formula, space group, case, functional, remark, result, measured
TiVO4, I-4m2, "(100) surface, 5.6 Å film", PBEsol, -, E_surf 0.66 J m⁻², -
Al₄CuIr(112̄0) surface, "R3̄m, rhombohedral", 8.3 Å thick, PBE, -, mean density of states in a window of roughly ±0.2 eV centred on EF 0.455 states/eV per atom, -
chalcopyrite MgSnAs2, I-42d, "(110) surface, 8.7 Å film", HSE06, -, electron affinity (EA) 4.11 eV, -
GaInSeTe, "P3m1, trigonal", "sheet, layer count 2", HSE06@PBE, doubtful, electron affinity (EA) 4.04 eV, -
zinc-blende GaP, F-43m, "neutral P interstitial, 32-atom cell, Ga-rich", MACE-MPA-0 (machine-learned potential), -, formation energy E_f 4.09 eV, -
Cu₂InO₄Sc, "P3̄m1, trigonal", "neutral Cu vacancy (V_Cu), 32-atom simulation cell, with respect to the elemental phases", PBEsol, -, formation energy E_f 1.34 eV, -
BaLu₂Zr(112̄0) surface, "P6̄m2, hexagonal", 5.2 Å thick, PBE, doubtful: it includes the strain energy of another functional's geometry, E_surf 0.86 J m⁻², -
TaW2Mo2, C2/m, "(100) surface, 12.9 Å film", LDA, -, WF 4.14 eV, -
ordered In₀.₅Ga₀.₅Sb(100) surface, "Pmn2₁, orthorhombic", 4.4 Å thick, PBEsol, -, nearest-neighbor distance averaged over all atoms 2.650 Å; slab thickness d between the centres of the outermost atoms 2.984 Å; minimum distance between any two atoms 2.600 Å, -
Na12Au2CuAgO8, Amm2, -, r2SCAN, -, ΔHf -1.19 eV/atom, -
C₄Hf₂MoZr(010) surface, "C2/m, monoclinic", 4.9 Å thick, PBEsol, -, WF 3.48 eV, -
SeTi(101̄0) surface, "P6₃/mmc, hexagonal", 11.6 Å thick, PET-OMat-S (machine-learned potential), -, E_surf 0.65 J m⁻², -
ordered InTe₀.₅Se₀.₅, "R3m, rhombohedral", "sheet, number of layers: 1", PBE+D4, doubtful: it includes the strain energy of another functional's geometry, ΔHf -0.28 eV/atom, -
WMoS2Te2, P3m1, "In substituting for Mo (next to 6 Te), 16.7% In", LDA, doubtful, total spin magnetic moment of the cell 0.075 Bohr magnetons; largest local magnetic moment (spin contribution) 0.015 Bohr magnetons, -
Al3P2As, Imm2, "(010) surface, 5.9 Å film", PBE+D3, -, electron affinity (EA) 5.16 eV, -
SnO, Pmn21, "sheet, 4 layers", PBE+D3(BJ), -, ionization potential (IP) 4.88 eV, "SnO (P4/nmm): ionisation energy = 4.65 eV (film, p-type, measured in air, photoelectron spectroscopy in air)"
CdZnSeTe, P3m1, "(11-20) surface, 8.5 Å film", PBEsol, -, calculated energy gap 1.57 eV, -
IrO₄Pt, "P3̄m1, trigonal", "Cl-on-O substitution (Cl_O) (next to 3 Pt), doped with 6.25% chlorine and biaxially strained by -1.6% in the (0001) plane", PBE+D3(BJ), -, a-axis lattice constant 3.094 Å; cell parameter along the c axis 8.947 Å; mean distance between the dopant and its 3 nearest neighbours 2.388 Å; lattice volume change on a per-atom basis 5.037 %, -
MoRu, P-6m2, "(11-20) surface, 8.2 Å film", PBEsol, -, mean density of states in a window of roughly ±0.2 eV centred on EF 0.954 states/eV per atom, -
GaInAsSb, P3m1, "neutral In-on-Sb antisite (next to 3 Ga and 1 In), 36-atom cell, from the pure elements", RPBE+D3, doubtful: it includes the strain energy of another functional's geometry, formation energy E_f 1.25 eV, -
In₂N₅Y₃, "Immm, orthorhombic", -, LDA, doubtful, reciprocal of the direction-averaged inverse hole effective mass 0.458 m_0, -
wurtzite SiGe, P63mc, -, PBEsol, -, electron effective mass m* 0.27 m_0, -
BaO₆SrTi₂, "R3m, rhombohedral", "neutral O vacancy (V_O) (6-fold site), 30-atom simulation cell, with respect to the elemental phases", SevenNet-0+D3(BJ) (machine-learned potential), -, formation energy E_f 5.12 eV, -
BrMoP, -, "neutral P vacancy (V_P) in a sheet, 36 atoms per supercell", r2SCAN, doubtful, WF 3.43 eV, -